formula; symmetry; case; method; result
NbWMo2Se8; Pmm2; +1.6% biaxial strain in the (010) plane, other dimensions held; GFN1-xTB (tight binding); "density of states within about 0.4 eV of the Fermi level 0.312 states/eV per atom; energy relative to the unstrained cell 4.788 meV/atom; mean in-plane stress, positive in tension 2.399 GPa"
FeCoPtNi; Pmmm, orthorhombic; +1.6% uniaxial deformation along [001], cell otherwise fixed; DFT-PBE; "density of states within about 0.2 eV of the Fermi level 0.673 states/eV per atom; spin polarisation near the Fermi level -42.15 %; largest spin moment on one atom 2.907 μB"
La₂ScAlO₆; P4/mmm, tetragonal; -; SevenNet-l3i5 (machine-learned potential); volume 12.3 Å³ per atom
Y3Sc2AlN6; P3m1; -; MACE-MPA-0 (machine-learned potential); "shear modulus (Hill average) 115.8 GPa; Young's modulus (Hill average) 287.9 GPa; elastic constant C11 345.0 GPa; elastic constant C12 122.8 GPa; elastic constant C13 90.37 GPa; elastic constant C33 383.2 GPa"